First-principles data

## LiBiCdF6 (P-31c, No. 163)
hybrid DFT (HSE06) results
theoretical band gap: 5.60 eV

## Ba2PbTe3 (Immm, No. 71)
r²SCAN+rVV10 results
distance to the next valence band: 0.00 eV

## Zr4RhAl (I422, No. 97)
DFT (r2SCAN) results
volume: 20.2 Å³ per atom

## Ti2RuCu (P4/mmm, No. 123)
DFT (r2SCAN) results
colour CIELAB (L*): 75
colour CIELAB (a*): 2
colour CIELAB (b*): 2
colour CIELAB (C*): 3